r²SCAN gives monoclinic Mg1 O1 S5 V2 [#8] (remark: doubtful: the cell and its end members may not have kept one structure) an energy of mixing from MgV2O6 and MgV2S6 in the C2/m structure of 40.46 meV/atom.